Simulation summary

compound & symmetry & functional & formation energy from the elements [eV per atom] \\
\hline
BeF4O3Te2 & Pmn21 & HSE06+D3 & -1.99 \\
FeSnAs & P21/m & r²SCAN+rVV10 & -0.03 \\